Within r²SCAN+rVV10, an N atom (in C2H6N; bonded to 2 C, and to Ge of the surface) of the adsorbed product of the step Hf(NMe2)4 → Hf(NMe2)3* + NMe2* on bare Ge(100) slab with p(2×2) dimer buckling (adsorbate coverage of 0.78 per nm²) (remark: the product may have lower forms) is found to have a bonded N–C distance of 1.45 Å, a d(N–Ge_surf) of 1.88 Å and a height along the surface normal, measured from the adsorbate-free slab's topmost heavy atom of 1.3 Å.
An N atom (bonded to 2 C and Si, and to Ti of the surface; one of 2 alike) of intact adsorbed SiH2(NEt2)2 on bare C54-TiSi2(001) (coverage 0.64 per nm²) was studied in r²SCAN+rVV10 (remark: the thin slab distorts; the surface is metastable, as it has a lower form; partly dissociated, with a bond stretched by over 18%), where its bonded N–C distance equals 1.49 Å, its bonded N–Si distance equals 2.04 Å, its d(N–Ti_surf) equals 2.19 Å and its height along the surface normal, measured from the adsorbate-free slab's topmost heavy atom equals 2.3 Å.
An N atom (in C6H16NSi; bonded to 2 C and Si) of reacted SiH3(NiPr2) (split into C6H16NSi (on O) and H (on Si)) on surface of dried amorphous SiO₂, with exposed Si atoms under strain and 1.4 free OH per square nanometre (adsorbate coverage of 0.69 per nm²) was studied in r²SCAN+rVV10 (remark: one small patch, and a learned potential made the glass; the surface is metastable, as it has a lower form; other products may be lower), where its bonded N–C distance equals 1.47 Å, its bonded N–Si distance equals 1.69 Å and its height along the surface normal, measured from the adsorbate-free slab's topmost heavy atom equals 1.4 Å.
An N atom (in C2H6N; bonded to 2 C, and to 2 Ru of the surface) of the adsorbed product of the step SiMe3* → SiMe2* + Me* (earlier: SiMe3(NMe2) dissociates at its bond to NMe2) on clean (0001) surface of ruthenium (adsorbate coverage of 0.99 per nm²) was studied in r²SCAN+rVV10 (remark: the product may have lower forms), where its bonded N–C distance equals 1.46 Å, its minimum adsorbate–substrate bond length d(N–Ru) equals 2.12 Å, its longest N–Ru(surf) bond length equals 2.17 Å and its height along the surface normal, measured from the adsorbate-free slab's topmost heavy atom equals 1.8 Å.
Within r²SCAN+rVV10, an N atom (bonded to 2 C and Si, and to Ga of the surface) of intact adsorbed SiH3(NMe2) on amorphous InGaZnO4 with 6.9 OH per nm² (coverage 0.86 per nm²) (remark: one small patch, and a learned potential made the glass; the surface is metastable, as it has a lower form; partly dissociated, with a bond stretched by over 18%) is found to have a bonded N–C distance of 1.47 Å, a bonded N–Si distance of 2.07 Å, a d(N–Ga_surf) of 1.95 Å and a height along the surface normal, measured from the adsorbate-free slab's topmost heavy atom of 0.8 Å.
An N atom (bonded to 2 C and Sn; one of 3 alike) of gaseous tris(dimethylamido)(isopropyl)tin (Sn(iPr)(NMe2)3) (isolated molecular species) was studied in r²SCAN+rVV10, where its bonded N–C distance equals 1.45 Å and its bonded N–Sn distance equals 2.04 Å.
Within r²SCAN+rVV10, an N atom (bonded to 2 C and Al; one of 3 alike) of gaseous tris(dimethylamido)aluminium (Al(NMe2)3) (isolated molecular species) is found to have a bonded N–C distance of 1.45 Å and a bonded N–Al distance of 1.78 Å.
Within r²SCAN+rVV10, an N atom (in C2H10HfN3; bonded to 2 C and Hf; accepting an H bond from N) of the adsorbed product of the step N-Hf(NH2)(NMe2)2* + NH3 → N-Hf(NH2)2(NMe2)* + HNMe2 (earlier: Hf(NMe2)4 binds at N-H and loses NMe2 as HNMe2, then NH3 replaces the grafted group's NMe2 with NH2, releasing HNMe2) on β-Si3N4(0001) with 6.0 NH2 and 6.0 NH per nm² (coverage 0.67 per nm²) (remark: the product may have lower forms) is found to have a bonded N–C distance of 1.45 Å, a bonded N–Hf distance of 2.06 Å, a H···A hydrogen-bond length (accepted from N) of 2.36 Å and a height along the surface normal, measured from the adsorbate-free slab's topmost heavy atom of 2.1 Å.
Within r²SCAN+rVV10, an N atom (in C9H24HfN3; bonded to 2 C and Hf) of the adsorbed product of the step Hf(NEtMe)4 → Hf(NEtMe)3* + NEtMe* on pristine (0001) facet of α-phase Al₂O₃ (adsorbate coverage of 0.73 per nm²) (remark: the product may have lower forms) is found to have a bonded N–C distance of 1.46 Å, a bonded N–Hf distance of 2.00 Å and a height along the surface normal, measured from the adsorbate-free slab's topmost heavy atom of 2.9 Å.
An N atom (bonded to 2 C and Hf; one of 4 alike) of gaseous tetrakis(ethylmethylamido)hafnium (Hf(NEtMe)4) (isolated molecular species) was studied in r²SCAN+rVV10, where its bonded N–C distance equals 1.45 Å and its bonded N–Hf distance equals 2.03 Å.
Within r²SCAN+rVV10, an N atom (bonded to 2 C and Hf) of intact adsorbed Hf(NMe2)4 on bare TiN(100) (coverage 0.86 per nm²) is found to have a bonded N–C distance of 1.45 Å, a bonded N–Hf distance of 2.10 Å and a height along the surface normal, measured from the adsorbate-free slab's topmost heavy atom of 4.5 Å.
An N atom (bonded to 2 C and Si, and to Ru of the surface; one of 2 alike) of intact adsorbed SiH2(NMe2)2 on bare RuAl(110) surface (adsorbate coverage of 1.00 per nm²) was studied in r²SCAN+rVV10 (remark: at best metastable, as a reacted form is lower), where its bonded N–C distance equals 1.46 Å, its bonded N–Si distance equals 1.90 Å, its d(N–Ru_surf) equals 2.17 Å and its height along the surface normal, measured from the adsorbate-free slab's topmost heavy atom equals 2.4 Å.
An N atom (in C3H10AlN; bonded to 3 C and Al) of reacted AlH3(NMe3) (split into C3H11AlN (on Ni and Si) and H (on Si)) on bare NiSi(010), in the setting Pnma, whose b is the shortest axis (coverage 0.89 per nm²) was studied in r²SCAN+rVV10 (remark: the thin slab distorts; the surface is metastable, as it has a lower form; other products may be lower), where its bonded N–C distance equals 1.48 Å, its bonded N–Al distance equals 2.06 Å and its height along the surface normal, measured from the adsorbate-free slab's topmost heavy atom equals 3.2 Å.
Within r²SCAN+rVV10, an N atom (in C6H18HfN3; bonded to 2 C and Hf, and to Ga of the surface; one of 2 alike) of the adsorbed product of the step Hf(NMe2)4 → Hf(NMe2)3* + NMe2* on bare GaN(101̄0) surface (adsorbate coverage of 1.01 per nm²) (remark: the product may have lower forms) is found to have a bonded N–C distance of 1.48 Å, a bonded N–Hf distance of 2.28 Å, a d(N–Ga_surf) of 2.04 Å and a height along the surface normal, measured from the adsorbate-free slab's topmost heavy atom of 1.8 Å.
Within r²SCAN+rVV10, an N atom (bonded to 2 C and Zr, and to Si of the surface; one of 3 alike) of intact adsorbed Zr(NMe2)4 on bare CoSi2(111), ending in a Si-Co-Si trilayer (coverage 0.91 per nm²) is found to have a bonded N–C distance of 1.47 Å, a bonded N–Zr distance of 2.32 Å, a d(N–Si_surf) of 1.86 Å and a height along the surface normal, measured from the adsorbate-free slab's topmost heavy atom of 1.9 Å.
Within PBEsol at r²SCAN's lattice, interstitial C next to interstitial N in 4H-SiC (P63mc) (4H polytype, charge -1, C1 symmetry) is found to have a N-C bond distance at the defect site of 1.446 Å and an average C–C bond length over 2 bonds to the defect C of 1.519 Å.